Calculated properties

Task: estimate the the learned potential PET-OMATPES, at its own relaxed structure and not DFT's result for Mn2ScMoO6 (R3, No. 146).
Answer: volume V after geometry optimisation with a machine-learned force field 11.34 Å³ per atom, ML-potential energy of formation for structures optimised with the same potential -2.459 eV atom⁻¹ and machine-learned force field energy above the hull of competing phases at MLFF-optimised geometries -2 meV/atom

Task: estimate the r2SCAN+rVV10 result for MnZnP (P4/nmm).
Answer: maximum on-site magnetic moment 2.90 Bohr magnetons, saturation magnetic polarisation J_s 0.00 T, abs(P(E_F)) 0.0 % and E(lowest non-FM order) − E(FM) -30.6 meV per magnetic atom

Q: What does hybrid DFT (HSE06) give for CsTaI6 (R-3, No. 148)?
A: The calculated direct band gap is 1.81 eV and the calculated energy gap including spin-orbit interaction is 1.25 eV.

Task: estimate the DFT (r2SCAN) result for EuYON (P4/mmm, No. 123) (remark: the magnetic order is undecided).
Answer: maximum on-site magnetic moment 6.62 Bohr magnetons, saturation magnetic polarisation J_s 0.00 T, abs(P(E_F)) 0.0 % and E(lowest non-FM order) − E(FM) -3 meV per magnetic atom

Task: estimate the r2SCAN+rVV10 result for KAu2AsP2 (C2/c, No. 15).
Answer: bulk modulus 49 GPa

Task: estimate the DFT (r2SCAN) result for CsKPb2F6 (Fm-3m, No. 225).
Answer: volume per atom 22.2 Å³ per atom

Q: What does r2SCAN linear response, mean field give for gamma′-tetrairon nitride (Pm-3m, No. 221) (transition: Curie)?
A: The mean-field Curie temperature from linear-response theory is 2113 K.

Q: What does r2SCAN+rVV10 give for K2Os3O8 (C2/m, No. 12)?
A: The crystal density is 6.97 g cm⁻³, the E_coh is 5.19 eV atom⁻¹ and the DOS at the Fermi level is 0.21 per eV per atom.